Calculated properties

We ran r2SCAN+rVV10 on the reaction [C2H3O2]* + RuCpEt(CO)2 → [C2H3O2]Ru(C5H5)Et(CO)* + CO (RuCpEt(CO)2 = dicarbonyl(cyclopentadienyl)(ethyl)ruthenium) at a full inhibitor layer of acetic acid (bound by AcOH + OH* → C2H3O2* + H2O; 3.4 per nm²), less one molecule per cell, on amorphous SiO2 with 4.1 OH per nm² (1.45 nm² cell) (remark: an unconfirmed saddle; one patch of a glass that a learned potential made; the slab has a lower form) and found that its interatomic distance between the reacting ruthenium and oxygen atoms at the transition state is 2.14 angstrom and its interatomic distance between the reacting ruthenium and carbon atoms at the transition state is 2.27 angstrom.